Task: estimate the HSE12s result for Pt7Ni2 (P-31m) (remark: doubtful).
Answer: V/N 15 A^3/atom